formula & symmetry & theory & resistivity times mean free path along worst axis [×10⁻¹⁶ Ω m²] \\
\hline
Ti2IrPt & P4/mmm & r²SCAN & 15.4 \\
URhGa intermetallic & No. 189 & r²SCAN & 40.0 \\